Calculated properties

reaction WCl2(NH2)(g) + e⁻ → WCl2(g) + NH2⁺(g) + 2e⁻; PBE0-D3(BJ)//ωB97X-D3(BJ) (remark: not checked against measurements; a ground state's spin is unsure); thermochemical threshold energy at 0 K: 15.33 eV
process e⁻ + Ru(C6H6) → Ru⁻ + C6H6 (DEA, gas phase); B2GP-PLYP-D3(BJ)//ωB97X-D3(BJ) (remark: not checked against measurements; an atom's spin-orbit lowering may be too small); thermochemical threshold energy at 0 K: 1.23 eV
electron-attachment-induced cleavage of vapor-phase RhOF2 into neutral RhOF and the atomic fluorine anion; ωB97M-V//ωB97X-D3(BJ) (remark: not checked against measurements); thermochemical threshold energy at 0 K: -0.17 eV
dissociative ionization of gas-phase AsClBr2 by electron impact to give AsClBr⁺ + Br + 2e⁻; CCSD(T)//ωB97X-D3(BJ) (remark: not checked against measurements); thermochemical threshold energy at 0 K: 10.99 eV
the gas-phase dissociative ionization e⁻ + H2O2 → HO2⁺ + H + 2 e⁻, parent molecule: hydrogen peroxide; B2GP-PLYP-D3(BJ)//ωB97X-D3(BJ) (remark: this method's mean absolute error is over its lab check's limit); thermochemical threshold energy at 0 K: 14.77 eV
gas-phase dissociative electron attachment e⁻ + TaCl2(OEt) → TaCl(OEt) + Cl⁻; ωB97M-V//ωB97X-D3(BJ) (remark: not checked against measurements; spin-contaminated; a ground state's spin is unsure); thermochemical threshold energy at 0 K: 1.13 eV
dissociative electron ionisation of an isolated AlH3(AsH3) molecule giving neutral AlH2(AsH3), H⁺ and 2 outgoing electrons; B2GP-PLYP-D3(BJ)//ωB97X-D3(BJ) (remark: not checked against measurements); thermochemical threshold energy at 0 K: 17.11 eV
gas-phase dissociative ionization e⁻ + P(tBu) → P + tBu⁺ + 2 e⁻; PBE0-D3(BJ)//ωB97X-D3(BJ) (remark: not checked against measurements); thermochemical threshold energy at 0 K: 9.14 eV
gas-phase reaction e + HfBr → Hf⁺ + Br + 2e; PBE0-D3(BJ)//ωB97X-D3(BJ) (remark: not checked against measurements; includes a large, rough spin-orbit shift; an atom's spin-orbit lowering may be too small); thermochemical threshold energy at 0 K: 10.91 eV
dissociative electron capture by gaseous HfCl3I to give HfCl2I⁻ and atomic chlorine; B2GP-PLYP-D3(BJ)//ωB97X-D3(BJ) (remark: not checked against measurements); thermochemical threshold energy at 0 K: 3.91 eV
gas-phase dissociative ionization e⁻ + BMe2Br → BMe2⁺ + Br + 2 e⁻; r2SCAN-D4//ωB97X-D3(BJ) (remark: not checked against measurements); thermochemical threshold energy at 0 K: 10.57 eV
dissociative ionization of gaseous Si(NCO) to Si + NCO⁺ + 2 e⁻ by electron impact; CCSD(T)//ωB97X-D3(BJ) (remark: not checked against measurements); thermochemical threshold energy at 0 K: 16.31 eV
the gas-phase dissociative electron attachment e⁻ + HfCp2F2 → HfCp2F⁻ + F; B2GP-PLYP-D3(BJ)//ωB97X-D3(BJ) (remark: not checked against measurements); thermochemical threshold energy at 0 K: 6.03 eV
the gas-phase dissociative ionization e⁻ + GeCpMe3 → GeCpMe2 + CH3⁺ + 2 e⁻; PBE0-D3(BJ)//ωB97X-D3(BJ) (remark: not checked against measurements); thermochemical threshold energy at 0 K: 13.29 eV
gas-phase dissociative electron attachment e⁻ + Nb(NMe2) → Nb + NMe2⁻; PBE0-D3(BJ)//ωB97X-D3(BJ) (remark: not checked against measurements); thermochemical threshold energy at 0 K: 2.98 eV
electron-impact ion-pair formation from gas-phase NI3 giving NI2⁺ and I⁻; r2SCAN-D4//ωB97X-D3(BJ) (remark: not checked against measurements; a ground state's spin is unsure); thermochemical threshold energy at 0 K: 6.53 eV
the gas-phase dissociative electron attachment e⁻ + Fe(O2CH)2 → Fe(O2CH)⁻ + O2CH; B2GP-PLYP-D3(BJ)//ωB97X-D3(BJ) (remark: not checked against measurements); thermochemical threshold energy at 0 K: 4.13 eV
gas-phase dissociative electron attachment e⁻ + InMe(NH3) → In(NH3)⁻ (as loosely held pieces) + CH3; B2GP-PLYP-D3(BJ)//ωB97X-D3(BJ) (remark: not checked against measurements); thermochemical threshold energy at 0 K: 2.12 eV
the gas-phase dissociative ionization e⁻ + Ru(CO)3(tBu-dad) → Ru(CO)3⁺ + tBu-dad + 2 e⁻, tBu-dad: 1,4-di-tert-butyl-1,4-diazabutadiene; ωB97M-V//ωB97X-D3(BJ) (remark: not checked against measurements; far from the other functionals); thermochemical threshold energy at 0 K: 9.60 eV
electron-attachment-induced cleavage of vapor-phase SnH2I into neutral SnH2 and the atomic iodine anion; ωB97M-V//ωB97X-D3(BJ) (remark: not checked against measurements); thermochemical threshold energy at 0 K: -1.29 eV
the gas-phase dissociative ionization e⁻ + HfCp2F2 → HfCpF2 + Cp⁺ + 2 e⁻; PBE0-D3(BJ)//ωB97X-D3(BJ) (remark: not checked against measurements); thermochemical threshold energy at 0 K: 12.11 eV
the gas-phase ion-pair formation e⁻ + IrCp(CO)(py) → IrCp(py)⁻ (rearranged) + CO⁺ + e⁻, py: pyridine; r2SCAN-D4//ωB97X-D3(BJ) (remark: not checked against measurements); thermochemical threshold energy at 0 K: 15.22 eV
the gas-phase dissociative electron attachment e⁻ + MoCp(allyl)(CO) → Mo(allyl)(CO)⁻ + Cp; B2GP-PLYP-D3(BJ)//ωB97X-D3(BJ) (remark: not checked against measurements; a ground state's spin is unsure; spin-contaminated); thermochemical threshold energy at 0 K: 3.92 eV
the gas-phase dissociative ionization e⁻ + Nb(NtBu)(NEt2)3 → Nb(NEt2)3 + NtBu⁺ (rearranged) + 2 e⁻; B2GP-PLYP-D3(BJ)//ωB97X-D3(BJ) (remark: not checked against measurements); thermochemical threshold energy at 0 K: 12.14 eV
dissociative electron ionisation of an isolated SnOCl2 molecule giving neutral SnCl2, O⁺ and 2 outgoing electrons; r2SCAN-D4//ωB97X-D3(BJ) (remark: not checked against measurements); thermochemical threshold energy at 0 K: 16.13 eV
the gas-phase dissociative ionization e⁻ + Me-amd → CH3NCCH3 + NMe⁺ (rearranged) + 2 e⁻, parent molecule: the neutral radical of the N,N'-dimethylacetamidinato ligand; PBE0-D3(BJ)//ωB97X-D3(BJ) (remark: not checked against measurements); thermochemical threshold energy at 0 K: 11.09 eV
gas-phase dissociative ionization e⁻ + SiH(NMe2) → Si(NMe2)⁺ + H + 2 e⁻; PBE0-D3(BJ)//ωB97X-D3(BJ) (remark: not checked against measurements); thermochemical threshold energy at 0 K: 9.58 eV
dissociative ionization of gas-phase HNC by electron impact to give NH⁺ + C + 2e⁻, parent molecule: hydrogen isocyanide; CCSD(T)//ωB97X-D3(BJ) (remark: a ground state's spin is unsure; spin-contaminated); thermochemical threshold energy at 0 K: 22.46 eV
the gas-phase dissociative ionization e⁻ + Ti(NCO)(OMe)3 → Ti(OMe)3 + NCO⁺ + 2 e⁻; B2GP-PLYP-D3(BJ)//ωB97X-D3(BJ) (remark: not checked against measurements); thermochemical threshold energy at 0 K: 16.33 eV
the gas-phase dissociative ionization e⁻ + ZnEtI → ZnI + C2H5⁺ + 2 e⁻; PBE0-D3(BJ)//ωB97X-D3(BJ) (remark: not checked against measurements); thermochemical threshold energy at 0 K: 10.84 eV
dissociative electron capture by gaseous ZrHCl2 to give ZrHCl⁻ and atomic chlorine; r2SCAN-D4//ωB97X-D3(BJ) (remark: not checked against measurements); thermochemical threshold energy at 0 K: 4.37 eV
dissociative electron ionisation of an isolated RuH2F molecule giving neutral RuH2, F⁺ and 2 outgoing electrons; PBE0-D3(BJ)//ωB97X-D3(BJ) (remark: not checked against measurements; a species has a lower, rearranged form); thermochemical threshold energy at 0 K: 21.49 eV